Crystal, System, Functional, Remark, Result
amorphous HfO2 surface with an OH density of 6.7 nm⁻², "reaction O-H* + SiH3(nBu) → O-SiH2(nBu)* + H2 (SiH3(nBu) = butylsilane), 1.19 nm² cell", r²SCAN+rVV10, one patch of a glass that a learned potential made, newly formed Si-O bond length in the product 1.62 Å
"hydroxylated m-ZrO2(-111), bridging OH coverage 4.5 nm⁻²", "reaction Si(nPr)(OMe)3 → Si(nPr)(OMe)2* + OMe* (with one of the surface's OH pulled off it and onto the Si; Si(nPr)(OMe)3 = trimethoxy(propyl)silane), 1.33 nm² cell", r²SCAN+rVV10, -, newly formed Si-O bond length in the product 1.69 Å; newly formed O-Zr bond length in the product 2.01 Å